With TM, we obtain for Cu3AsSe4 (space group Pc, monoclinic) (remark: doubtful: it includes the strain energy of another functional's geometry) an energy relative to the I-42m order of 22.80 meV/atom.
Calculations on CuMoO4-III ((001) plane strained biaxially by +2%) with AM05 yield a density of states within about 0.4 eV of the Fermi level of 0.413 states/eV per atom and a largest spin moment on one atom of 0.002 μB.
With MVS, we obtain for Cu3Al5 (space group C2/m, monoclinic) (under 16 GPa) a density of states within about 0.2 eV of the Fermi level of 0.288 states/eV per atom.
With r²SCAN, we obtain for Ti4CrPt3 (space group P4/mmm, tetragonal) (remark: doubtful: it includes the strain energy of another functional's geometry) a formation energy of -0.7 eV per atom.
Calculations on Ta3NbW2Ag2 (space group Pmm2, orthorhombic) with r²SCAN yield a lattice constant a of 3.288 Å, a lattice constant b of 6.579 Å, a lattice constant c of 6.403 Å, a density of 14.62 g/cm³, a mean distance to the nearest neighbour of 2.788 Å and a shortest distance from W to its first shell of neighbours of 2.755 Å.
With r²SCAN, we obtain for Ni3Pd (space group I4/mmm, tetragonal) a calculated band gap of 0.0 eV.
With N12-SX, we obtain for TlPbBr3 (space group R-3c, rhombohedral) a calculated smallest direct gap of 3.140 eV.
Calculations on InAlB2P4 (space group P3m1, trigonal) ((0001) plane strained biaxially by -4.5%) with vdW-DF-C09 yield a density of states within about 0.2 eV of the Fermi level of 0.255 states/eV per atom.
With PBEsol, we obtain for NbAu (space group P4/mmm, tetragonal) a lowest optical phonon at the zone centre (negative if imaginary) of 132.5 cm⁻¹.
Calculations on InGa3PSb3 (space group Amm2) (+3% biaxial strain in the (100) plane, other dimensions held) with PBEsol yield a reflectance at 589 nm of 42.58 %, a refractive index at 589 nm of 3.996, a refractive index at 193 nm of 0.731 and an extinction coefficient at 193 nm of 2.126.
With LDA+U, we obtain for CdMgO2 (space group I-42d, tetragonal) a hole mass (harmonic mean over directions) of 0.820 m_e.
With r²SCAN-L, we obtain for CrZn (space group Pm-3m, cubic) a density of states within about 0.4 eV of the Fermi level of 0.669 states/eV per atom and a largest spin moment on one atom of 3.492 μB.
Calculations on Zr2PtRu3Si4 (space group P-4m2, tetragonal) with PBEsol yield a density of states within about 0.2 eV of the Fermi level of 0.636 states/eV per atom.
With vdW-DF2, we obtain for Nb2C (space group P-3m1, trigonal) a volume of 15 Å³ per atom.
Calculations on FePd3B4 (space group Pmm2, orthorhombic) with TM yield a magnetic moment of 0.2 μB per atom.
With OFR2, we obtain for Mo2IrO6 (space group P-3m1, trigonal) (under 2.5 GPa) (remark: not the ground state) a density of states within about 0.2 eV of the Fermi level of 0.221 states/eV per atom, a spin polarisation near the Fermi level of -29.03 % and a largest spin moment on one atom of 1.714 μB.